| crystal | system | method | remark | mean adsorption energy per adsorbate at 3.4 per nm² (negative values mean binding) [eV] |
|---|---|---|---|---|
| adlayer of vtms on Al/Cu-terminated η2-CuAl(001) (axes b < c < a) | 1.48 nm² cell, vtms: vinyltrimethylsilane, SiC5H12 | RPBE//rev-vdW-DF2 | not checked against measurements; the surface itself rearranges; a forced packing, past saturation | 0.87 |